Computed values

Within r2SCAN, the Hf_Si defect in HfSi2 in Cmcm (the 4c Si site whose nearest neighbor is Si at 2.58 Å) is found to have a relaxation volume (216-site supercell) of 11.6 Å³, a distance from the defect atom to the nearest Si atom of 2.68 Å, a displacement of the Hf defect atom from the center of its site of 0.11 Å and a Bader charge of the Hf defect atom of 1.15 e. Within scalar-relativistic MP2, a single gas-phase pair of neutral Ti and Fe atoms (lowest electronic state found, head-on collision, by centre-of-mass energy) (remark: not checked against measurements; less sure, as one determinant describes the pair poorly; far from CCSD(T), as second order isn't enough) is found to have a distance of closest approach (at 1 eV) of 1.236 Å and a distance of closest approach (at 3 eV) of 1.212 Å. Within HSE06 on r²SCAN geometries, GaAs (F-43m) with Ge replacing 3.7% of the Ga atoms (8.1×10²⁰ cm⁻³) (periodic array of neutral dopants, at the undoped r2SCAN lattice, no spin-orbit coupling) (remark: this method missed its lab check) is found to have a rise of the absorption edge (undoped host with as many electrons in rigid bands) of 0.811 eV, an optical effective mass (undoped host with as many electrons in rigid bands) of 0.204 m_e and a unscreened plasma energy (undoped host with as many electrons in rigid bands) of 2.34 eV. Within r²SCAN with spin–orbit coupling, TiPdGe in Pnma (r2SCAN structure, axes b < a < c) (remark: its Fermi surface is small, so slight doping could change this greatly) is found to have a ballistic conductance per area (across the (001) plane) of 0.0435 ×10¹⁵ S/m², a ballistic conductance per area (across the (100) plane) of 0.0406 ×10¹⁵ S/m², a ballistic conductance per area (across the (010) plane) of 0.0516 ×10¹⁵ S/m², a ballistic conductance per area (across the (110) plane) of 0.0501 ×10¹⁵ S/m², a ballistic conductance per area (across the (101) plane) of 0.0413 ×10¹⁵ S/m² and a ballistic conductance per area (across the (011) plane) of 0.0501 ×10¹⁵ S/m². The Ag_Zn defect in ZnInGaO4 in R3m (in the growth that favours it most, with chemical potentials relative to the elements of 0 eV for Ag and -2.18 eV for Zn) was studied in r²SCAN with HSE06 band edges (remark: not checked against measurements), where its formation energy with Fermi level at valence band top (charge +1) equals 0.52 eV, its formation energy with Fermi level at valence band top (charge 0) equals 1.84 eV, its formation energy with Fermi level at valence band top (charge -1) equals 4.22 eV and its formation energy with Fermi level in mid gap equals 1.84 eV. Within r²SCAN-D4/SMD//B3LYP-D4, HF-assisted hydrolysis of the Si–N bond in the silicon nitride cluster model Si(NHSiH3)2(OH)-NHSiH3 in aqueous solution (3 further explicit waters, etchant at 1 mol/L, associative path) (remark: this method missed its lab check; the change with temperature is unreliable; ωB97M-V's Si-N barriers are far below those from measured etch rates) is found to have a log10 of the Eyring rate per bond in s⁻¹ (80 °C, 1 mol/L of etchant) of 2.2. a single gas-phase pair of neutral Sb and Ba atoms (lowest electronic state found) was studied in scalar-relativistic r²SCAN, where its energy of the next electron configuration found above the lowest (2.6 Å apart) equals 0.48 eV. Within r2SCAN, interstitial Br in Mo in Im-3m (under 1 bar of Br2, if no compound forms) (remark: not checked against measurements; the small cell strains the interstitial, raising its energy) is found to have a log10 of the solubility in Br atoms per host atom (100 °C) of -121.0, a log10 of the solubility in Br atoms per host atom (400 °C) of -68.8 and a log10 of the solubility in Br atoms per host atom (800 °C) of -44.6.